DFT results

Formula & Symmetry & System & Method & Remark & Result \\
\hline
WPd$_{3}$ & - & (100)-oriented film, thickness ≈ 9 Å, indexed as {0001} in the underlying hexagonal cell, Ni substituted for the outermost Pd & hybrid DFT (HSE06) & - & density of states within about 0.2 eV of the Fermi level 0.609 states/eV per atom \\
Y3Co & Pnma & (100) surface, 3.4 Å film & hybrid DFT (HSE06) & - & work function 2.69 eV \\
Fe$_{3}$AlSi$_{2}$ & P4/mmm, no. 123 & - & DFT-PBEsol & - & computed band gap 0.00 eV \\
CoAu$_{2}$AgIn & P3m1, no. 156 & - & DFT (r2SCAN) & - & density of states within about 0.2 eV of the Fermi level 0.372 states/eV per atom; spin polarisation near the Fermi level -22.11 %; largest spin moment on one atom 1.988 μB \\
ordered Hf$_{0.5}$Ti$_{0.5}$Ge$_{2}$ & C2/m, no. 12 & (110)-oriented surface, t$_{film}$ = 5.9 Å & optB88-vdW & - & density of states within about 0.2 eV of the Fermi level 0.471 states/eV per atom \\
In$_{2}$SSe$_{2}$ & I4$_{1}$md, no. 109 & Cd$_{\mathrm{In}}$, substitution level 1/12 & optPBE-vdW & - & computed gap between filled and empty levels 0.000 eV \\
hexagonal delafossite ScCuO$_{2}$ & - & P$_{\mathrm{O}}$, substitution level 1/16 & DFT (r2SCAN) & - & lattice constant a 3.242 Å; lattice constant c 11.59 Å; mean distance from the doped site to its nearest neighbour 1.969 Å; change in volume per atom 3.801 % \\
NiZnAs & P4/nmm, no. 129 & (001)-oriented surface, t$_{film}$ = 16.6 Å & DFT-PBEsol & - & density of states within about 0.2 eV of the Fermi level 0.541 states/eV per atom \\
Nb6Mo2CoNi3Cu4 & Fmm2 & - & DFT (r2SCAN) & - & magnetic moment 0.04 μB per atom \\
Co$_{2}$NiGa$_{3}$ & P4/mmm, no. 123 & (110)-oriented surface, t$_{film}$ = 7.9 Å & DFT-PBEsol & - & work function 4.91 eV \\
Ta$_{2}$AlC MAX phase & - & In$_{\mathrm{Ta}}$, substitution level 1/16 & vdW-DF3-opt1 & - & density of states within about 0.4 eV of the Fermi level 0.309 states/eV per atom \\
tin sesquiselenide & Pnma, no. 62 & - & SevenNet-l3i5 (machine-learned potential) & - & volume 29.8 Å³ per atom \\
Ta$_{2}$MoN$_{3}$ & P-6m2, no. 187 & V$_{\mathrm{Mo}}$[0], 24 atoms per supercell & DFT-PBEsol & - & density of states within about 0.4 eV of the Fermi level 0.318 states/eV per atom \\
Hf$_{4}$NiSi & P4/mcc, no. 124 & - & hybrid DFT (HSE06) & - & density of states within about 0.4 eV of the Fermi level 0.691 states/eV per atom \\
Y$_{2}$ScN$_{3}$ & P-3m1, no. 164 & - & PET-MAD-S 1.6 (machine-learned potential) & without LO-TO splitting & highest zone-center phonon 595 cm⁻¹ \\
Pt$_{3}$PdS$_{8}$ & R-3m, no. 166 & - & DFT (LDA) & - & hole mass (harmonic mean over directions) 1.110 m_e \\